| Formula | Symmetry | System | Theory | Result |
|---|---|---|---|---|
| ordered W0.75Mo0.25 (0001) | R-3m | d_slab = 3.7 Å | DFT-PBE | surface energy γ 3.35 J m-2 |
| ordered W0.5Mo0.5Te2 | P21/m | P_Te center (site 4 of 4), dopant: P, 6.25% | optB88-vdW | density of states within about 0.4 eV of the Fermi energy 0.327 states/eV per atom |